Q: What does scalar-relativistic PBE0 give for an isolated pair of neutral Na and Bi atoms (lowest electronic state found, head-on collision, by centre-of-mass energy) (remark: not checked against measurements)?
A: The minimum approach distance at an energy of 300 eV is 0.798 Å, the minimum approach distance at an energy of 1000 eV is 0.556 Å and the minimum approach distance at an energy of 3000 eV is 0.3828 Å.

Task: estimate the vdW-DF2 result for BH₃ adsorbed on Ru(0001)-(2×2)-O with 0.25 ML O in hcp hollows (coverage 0.99 per nm², reacted: split into BH2 (on O and Ru) and H (on Ru), 1 B-H bond opened) (remark: not checked against measurements; counts from the monomer, though the vapour can be largely dimers; other products may be lower).
Answer: reactive adsorption energy from the gas (negative if exothermic) -1.43 eV

Q: What does ωB97X-D3(BJ) give for gaseous Ge(vinyl)2⁺ (doublet, cation of: divinylgermanium)?
A: The Hirshfeld charge on Ge is 0.67 e, the Hirshfeld charge on each vinyl ligand is 0.17 e, the Hirshfeld spin population ρ_spin(Ge) is 0.71 and the Hirshfeld spin population on each vinyl ligand is 0.15.

Q: What does BEEF-vdW on rescaled rev-vdW-DF2 geometries give for O-substituted IrSi(011) (Si-terminated, one Si → O, site depth 4.5 Å) (axes b < a < c) (remark: the same calculation in rev-vdW-DF2 missed its lab check on pure metals)?
A: The substitution energy of O for Si (O referenced to gas-phase H₂O minus H₂, Si to solid Si) is 4.77 eV.